First-principles data

monoclinic ordered Cd0.75Hg0.25S0.5Te0.5 (Pm) | rSCAN (remark: doubtful: it includes the strain energy of another functional's geometry) | formation energy from the elements: -0.5 eV per atom
SnMgSe2 (Pmc21) | OFR2 (remark: doubtful: it includes the strain energy of another functional's geometry) | formation energy from the elements: -0.8 eV per atom
monoclinic ordered SnS0.5Se1.5 (C2/m), C2/m ordered phase, 39% dissimilar pairs | optB88-vdW (remark: doubtful: it includes the strain energy of another functional's geometry) | formation energy from the elements: -0.2 eV per atom
cubic GeTe (Fm-3m) | PBEsol | formation energy from the elements: -0.1 eV per atom [experimental value: GeTe (R3m): formation enthalpy = -7.8 kcal/mol (298 K)]
tetragonal ordered Ge0.5Si2Sn0.5C2 (I-4) | PET-OMat-S (machine-learned potential) | formation energy from the elements: 0.2 eV per atom
tetragonal MgNa2SiSe4 (I-42m) | LDA | formation energy from the elements: -0.9 eV per atom
monoclinic ScCoTiSi2 (C2/m) | r2SCAN | formation energy from the elements: -0.8 eV per atom
tetragonal Na2InH5 (P4/mmm) | AM05 | formation energy from the elements: 0.1 eV per atom
hexagonal BaSb (P-6m2) | r2SCAN | formation energy from the elements: -1.2 eV per atom
tetragonal Sc3Ta2N5O2 (I4/mmm) | HSE06 (remark: doubtful: it includes the strain energy of another functional's geometry) | formation energy from the elements: -1.7 eV per atom
monoclinic Tl2PbGe2Te4 (C2/m) | PBEsol | formation energy from the elements: -0.2 eV per atom
Ti2WP2 (P4/mbm) | WC (remark: doubtful: it includes the strain energy of another functional's geometry) | formation energy from the elements: -0.9 eV per atom